Computed values

Within rev-vdW-DF2, the reaction TiF3* → TiF2* + F* on Si/Ti-terminated C54-TiSi2(131) (axes a < b < c) is found to have a Ti-F distance in the transition state (breaking bond) of 3.78 Å, a magnitude of the transition state's imaginary frequency (rigid slab) of 84 cm-1, a net Bader charge on the adsorbate in the transition state of -0.52 e and a zero-point correction to the forward barrier of -0.01 eV.